According to GGA-PBEsol, ZrHfB4 (P6/mmm, hexagonal) (2 + 2 superlattice) has a formation energy per atom of -1.08 eV/atom. According to HSE, YZnAsO (P4/nmm) has a strong-absorption edge at α = 10 × 10⁴ cm⁻¹ of 2.918 eV, a reflectivity R(λ = 589 nm) of 29.31 %, a refractive index n (λ = 589 nm) of 3.361, an imaginary part of the refractive index at 589 nm of 0.003, a refractive index n (λ = 193 nm) of 1.218 and an imaginary part of the refractive index at 193 nm of 2.096. According to GGA-PBEsol, VGa2PO8 (P-4, tetragonal) (1 + 1 superlattice) has an average electron effective mass of 2.79 m_e. According to r²SCAN, HfZrZnN (Amm2) (1 + 1 superlattice) has a cell volume per atom of 15.3 A^3/atom.